Calculated properties

With r2SCAN meta-GGA, we obtain for interstitial Cd diffusion in MoP (space group P-6m2) a net atomic charge of Cd from Bader analysis, lowest-energy state of -0.06 e, a magnetic moment of the cadmium atom in the minimum-energy configuration of 0 μB, a relaxation volume in the lowest-energy state of 25.4 Å3, a minimum Cd-P distance in the ground state of 2.47 Å and a minimum Cd-Mo distance in the ground state of 2.58 Å.
With r2SCAN meta-GGA, we obtain for Cd on Nb's site in Nb2N (space group P-31m) a partial charge on cadmium from Bader analysis of 0.14 e, a local magnetic moment on Cd of 0 μB, a relaxation volume of 3.6 Å3, a minimum Cd-N distance of 2.35 Å and a minimum Cd-Nb distance of 2.94 Å.
With r2SCAN meta-GGA, we obtain for Cd diffusion via vacancies in NbC (space group Fm-3m) (Nb-site substitutional–vacancy pair, vacancy also on the Nb site) a Bader atomic charge of cadmium in the transition-state configuration of 0.57 e, a local magnetic moment on Cd in the transition state of 0 μB, a defect relaxation volume in the saddle-point configuration of 2.1 Å3, a shortest Cd-C interatomic distance at the saddle point of 2.34 Å and a shortest Cd-Nb interatomic distance at the saddle point of 2.96 Å.
Calculations on a Cd interstitial in Ta4N5 (space group I4/m) with r2SCAN meta-GGA yield a partial charge on cadmium from Bader analysis of 1.09 e, a local magnetic moment on Cd of 0 μB, a relaxation volume of 11.3 Å3 and a minimum Cd-N distance of 2.25 Å.